Simulation summary

Task: estimate the DFT-PBEsol result for Ga<sub>5</sub>N<sub>2</sub>PAs<sub>2</sub> (space group R3m, No. 160).
Answer: calculated highest occupied to lowest unoccupied eigenvalue gap 0.000 eV